| Formula | Symmetry | Functional | Remark | Result |
|---|---|---|---|---|
| Mn6Fe6Co2Ni | Cm | PBEsol | - | mean interatomic distance between nickel and its 12 nearest neighbouring atoms 2.443 Å; mean interatomic distance between cobalt and its 12 nearest neighbouring atoms 2.437 Å |
| TiNiAl3 | Cmcm | r²SCAN | - | mean interatomic distance between nickel and its 12 nearest neighbouring atoms 2.724 Å |
| orthorhombic CuNi2Ag3Al2 | No. 25 | r²SCAN | - | mean interatomic distance between nickel and its 12 nearest neighbouring atoms 2.705 Å |
| orthorhombic Cu2NiIn | No. 63 | r²SCAN | - | mean interatomic distance between nickel and its 12 nearest neighbouring atoms 2.656 Å |
| orthorhombic Ni5PdAgBi | No. 38 | r²SCAN | - | mean interatomic distance between nickel and its 12 nearest neighbouring atoms 2.671 Å |
| monoclinic Co2Pt2NiRh2 | No. 6 | PBEsol | - | mean interatomic distance between nickel and its 12 nearest neighbouring atoms 2.597 Å; mean interatomic distance between rhodium and its 12 nearest neighbouring atoms 2.653 Å |
| orthorhombic MgNi3PdAg4 | No. 44 | r²SCAN | - | mean interatomic distance between nickel and its 12 nearest neighbouring atoms 2.707 Å |
| orthorhombic Nb4Ni3Pt | No. 42 | r²SCAN | - | mean interatomic distance between nickel and its 12 nearest neighbouring atoms 2.739 Å |
| orthorhombic Ni2Rh2Pd | No. 71 | r²SCAN | - | mean interatomic distance between nickel and its 12 nearest neighbouring atoms 2.637 Å |
| monoclinic Ni2Co8Pt | No. 12 | r²SCAN | - | mean interatomic distance between nickel and its 12 nearest neighbouring atoms 2.483 Å |
| monoclinic Fe4Pt4Pd2Mn5Ni | No. 10 | PBEsol | not the ground state | mean interatomic distance between nickel and its 12 nearest neighbouring atoms 2.622 Å; mean interatomic distance between manganese and its 12 nearest neighbouring atoms 2.661 Å |
| orthorhombic Au5Cu3Ni | No. 42 | PBEsol | - | mean interatomic distance between nickel and its 12 nearest neighbouring atoms 2.715 Å |
| orthorhombic Nb4NiPt3 | No. 42 | r²SCAN | - | mean interatomic distance between nickel and its 12 nearest neighbouring atoms 2.804 Å |
| orthorhombic CuNi2In | No. 63 | r²SCAN | - | mean interatomic distance between nickel and its 12 nearest neighbouring atoms 2.631 Å |
| monoclinic VNi5 | No. 12 | r²SCAN | - | mean interatomic distance between nickel and its 12 nearest neighbouring atoms 2.476 Å |
| monoclinic Fe3Co6NiPd5 | No. 8 | PBEsol | - | mean interatomic distance between nickel and its 12 nearest neighbouring atoms 2.571 Å; mean interatomic distance between palladium and its 12 nearest neighbouring atoms 2.607 Å |